DFT results

intermetallic Zr₄CuZn (space group #123) by DFT-r2SCAN => interband ε_2 at 0.5 eV 51, interband ε_2 at 0.75 eV 43, interband ε_2 at 1 eV 41, interband ε_2 at 1.25 eV 31, interband ε_2 at 1.5 eV 28, interband ε_2 at 2 eV 22